{"compound": "Ba4TiP4", "space_group": "P-43n", "system": "(100) surface, ending in 4 Ba (out of Ba4P2) over 2 Ba, 2 P, 4 P and 3 Ti, from the bulk band edges", "method": "r²SCAN+rVV10", "E_vac − E_VBM [eV]": 2.6}
{"compound": "GdScO3", "space_group": "Pnma", "system": "(100) surface, ending in 2 O over GdO, from the bulk band edges", "method": "HSE06", "E_vac − E_VBM [eV]": 7.1}
{"compound": "Zr2N2Se", "space_group": "P63/mmc", "system": "(0001) surface, ending in half a plane of Se over Zr, from the bulk band edges", "method": "HSE06", "E_vac − E_VBM [eV]": 6.6}
{"compound": "(110) Ag2SnTe2Se surface", "space_group": "Cmc2_1", "system": "terminated by SnTeSe over Ag, from the bulk band edges", "method": "r²SCAN+rVV10", "E_vac − E_VBM [eV]": 5.2}
{"compound": "(112) Ag2CuPS4 surface", "space_group": "I-4", "system": "terminated by S over Ag2CuP, from the bulk band edges", "method": "HSE06", "E_vac − E_VBM [eV]": 6.6}
{"compound": "(130) Sr2MnZrS5 surface", "space_group": "Cmc2_1", "system": "terminated by 2 S over S, from the bulk band edges", "method": "r²SCAN", "E_vac − E_VBM [eV]": 5.5}
{"compound": "(110) CaTiGeO5 surface", "space_group": "C2/c", "system": "terminated by O over CaGeO, from the bulk band edges", "method": "r²SCAN", "E_vac − E_VBM [eV]": 7.9}
{"compound": "(100) Cu4FeGe2S7 surface", "space_group": "C2", "system": "terminated by CuS over CuS and GeS, from the bulk band edges", "method": "HSE06", "E_vac − E_VBM [eV]": 6.0}
{"compound": "(101) Dy2Be2GeO7 surface", "space_group": "P-42_1m", "system": "terminated by Dy over O, from the bulk band edges", "method": "r²SCAN", "remark": "4f levels left out", "E_vac − E_VBM [eV]": 6.8}
{"compound": "(100) SrCu2O2 surface", "space_group": "I4_1/amd", "system": "terminated by half a layer of Cu over SrCuO2, from the bulk band edges", "method": "r²SCAN", "E_vac − E_VBM [eV]": 3.8}
{"compound": "(101) SrCu2O4 surface", "space_group": "I4_1/a", "system": "terminated by half a layer of Cu over Sr, from the bulk band edges", "method": "HSE06", "E_vac − E_VBM [eV]": 5.5}
{"compound": "(100) ethylenediammonium tetrachlorocadmate surface", "space_group": "P2_1/c", "system": "terminated by half a layer of Cd over Cl, from the bulk band edges", "method": "HSE06", "E_vac − E_VBM [eV]": 8.1}